First-principles data

Q: What does hybrid DFT (HSE06) give for C₁₀H₁₆Cl₂N₄ (#15)?
A: The theoretical least direct gap is 5.66 eV and the theoretical band gap with spin-orbit coupling is 5.63 eV.

Task: estimate the hybrid DFT (HSE06) result for NaAlF4 (Cmcm).
Answer: theoretical least direct gap 9.19 eV and theoretical band gap with spin-orbit coupling 9.19 eV

Task: estimate the hybrid DFT (HSE06) result for BaRhSbO₆ (#149).
Answer: theoretical least direct gap 1.73 eV

Q: What does hybrid DFT (HSE06) give for SBT (#36)?
A: The theoretical least direct gap is 3.63 eV, the theoretical band gap with spin-orbit coupling is 3.30 eV and the theoretical least direct gap with spin-orbit coupling is 3.34 eV.
Experimentally, it has a band gap of 3.94 eV (photoconductivity).

Q: What does hybrid DFT (HSE06) give for Rb₂KTiOF₅ (#107)?
A: The theoretical least direct gap is 6.19 eV and the theoretical band gap with spin-orbit coupling is 6.18 eV.

Task: estimate the hybrid DFT (HSE06) result for ordered Cs₁.₅K₀.₅NO₃ (#164).
Answer: theoretical least direct gap 3.02 eV

Q: What does hybrid DFT (HSE06) give for Ca3S2Cl2 (C2/m)?
A: The theoretical least direct gap is 4.57 eV and the theoretical band gap with spin-orbit coupling is 4.28 eV.

Task: estimate the hybrid DFT (HSE06) result for YbZn₂As₂ (#164).
Answer: theoretical least direct gap 0.86 eV, theoretical band gap with spin-orbit coupling 0.53 eV and theoretical least direct gap with spin-orbit coupling 0.77 eV

Task: estimate the hybrid DFT (HSE06) result for La₂CoRhO₆ (#12).
Answer: theoretical least direct gap 1.08 eV

Q: What does hybrid DFT (HSE06) give for ferroelectric diammonium sulfate?
A: The theoretical least direct gap is 7.26 eV and the theoretical band gap with spin-orbit coupling is 7.26 eV.

Q: What does hybrid DFT (HSE06) give for AgCuAl₂Te₄ (#82)?
A: The theoretical least direct gap is 2.13 eV, the theoretical band gap with spin-orbit coupling is 1.91 eV and the theoretical least direct gap with spin-orbit coupling is 1.91 eV.

Task: estimate the GW (G0W0@r2SCAN) result for Hg₃BeTe₄ (#121).
Answer: theoretical least direct gap 0.90 eV, quasiparticle weight at valence top 0.74, quasiparticle weight at conduction bottom 0.76, theoretical band gap with spin-orbit coupling 0.64 eV and theoretical least direct gap with spin-orbit coupling 0.64 eV

Q: What does hybrid DFT (HSE06) give for RbInH₄ (#88)?
A: The theoretical least direct gap is 5.47 eV and the theoretical band gap with spin-orbit coupling is 5.14 eV.

Q: What does hybrid DFT (HSE06) give for Y₂ZnTiO₆ (#146)?
A: The theoretical least direct gap is 5.27 eV and the theoretical band gap with spin-orbit coupling is 5.13 eV.

Task: estimate the hybrid DFT (HSE06) result for ZnInF₅ (#15).
Answer: theoretical least direct gap 5.65 eV and theoretical band gap with spin-orbit coupling 5.65 eV

Q: What does hybrid DFT (HSE06) give for BiGa₂CrO₆ (#15)?
A: The theoretical least direct gap is 3.74 eV and the theoretical band gap with spin-orbit coupling is 3.61 eV.